First-principles data

Compound  Symmetry  System  Theory  Remark  Result
the reaction Mo(C6H6)2(g) + 6 CH3CH2OH(g) → Mo(s) + 6 CH3CHO(g) + 6 C2H4(g)  -  -  CCSD(T) with measured sublimation enthalpies  -  ΔH_rxn(298 K) 4.20 eV
OH/H-terminated Si(100)-(2×1) (one of each per dimer, all OH on the same side of the dimer row)  -  surface O atom (bonded to H, and to Si of the adsorbate; donating an H bond to O; 1.8 Å above the adsorbate-free surface's top heavy atom) beside reacted SiHCl3 (split into Cl2H2OSi (with OH from the slab, with no bond to the surface) and Cl (on Si)), coverage = 0.85/nm2  r2SCAN on r2SCAN+rVV10 geometries  other products may be lower  Q_Bader of O (ground state) -1.47 e; O Bader charge (core-hole state, incl. hole charge) -0.88 e
gas-phase reaction VO(NMe2)3 → V(O)H(NMe2)2 + MeN=CH2  -  -  PBE0-D3(BJ)  not checked against measurements  enthalpy change of the reaction at 298 K 184.2 kJ mol⁻¹; ΔS(298 K, 1 bar) for the reaction 176 J/(mol K)
monoclinic HfO2  P21/c  Cu on Hf's site, charge -2, spin 1/2, about C1 symmetry, nucleus: O with 1 Cu at 1.91 Å and 2 Hf at 1.99 to 2.09 Å, 1.91 Å from the atom with the most spin  DD-PBE0 on HSE06 geometries  -  isotropic ¹⁷O HFCC -43.2 MHz; b(¹⁷O) in A∥ = a + 2b -10.8 MHz; ¹⁷O quadrupole coupling constant -2.49 MHz; Voronoi spin population of the atom 0.060 electrons
bare TiN (100) substrate  -  surface Ti atom (bonded to 5 N, and to F of the adsorbate; 0.1 Å below the adsorbate-free surface's top heavy atom; one of 2 alike) beside intact adsorbed CF3COOH, coverage = 0.86/nm2  r2SCAN ΔSCF on r2SCAN+rVV10 geometries  its lab check passed, but had no case like this; its calibration, in a metal, may not carry over; at best metastable, as a reacted form is lower  Ti 2p3/2 binding energy (referenced to the Fermi level, calibrated to one measured line) 454.72 eV
InGaZnO4  P2/m  Al on Ga's site next to interstitial O, Ga and Zn ordered in rows, charge +1, spin 1/2, about Cs symmetry, nucleus: O with 1 O at 1.31 Å and 2 In at 2.27 Å, part of the defect, 1.31 Å from the atom with the most spin  PBEsol on HSE06 geometries  -  isotropic ¹⁷O HFCC -15.7 MHz; b(¹⁷O) in A∥ = a + 2b -63.0 MHz; ¹⁷O quadrupole coupling constant 14.4 MHz; Voronoi spin population of the atom 0.361 electrons
AlN(0001) with its top Al layer fully capped by NH₂ and NH₃ in a 3:1 ratio  -  O atom (bonded to Mo; accepting an H bond from N; one of 2 alike) of intact adsorbed MoO2Cl2, coverage = 1.00/nm2  r2SCAN on r2SCAN+rVV10 geometries  the slab has an unscreened polarization field  Q_Bader of O (ground state) -0.81 e
protonolysis reaction Rh(CH₂CHCH₂)₃(g) + HCl(g) → Rh(CH₂CHCH₂)₂Cl(g) + CH₃CHCH₂(g)  -  -  transition-state theory with Eckart tunneling on PBE0-D3(BJ)//ωB97X-D3(BJ)  the same calculation in ωB97M-V missed its lab check on rates  log10 of the bimolecular rate constant in cm³/(molecule·s) at 100 °C (high-pressure limit) -17.3; log10 of the bimolecular rate constant in cm³/(molecule·s) at 200 °C (high-pressure limit) -16.5; log10 of the bimolecular rate constant in cm³/(molecule·s) at 300 °C (high-pressure limit) -16.0; log10 of the bimolecular rate constant in cm³/(molecule·s) at 400 °C (high-pressure limit) -15.6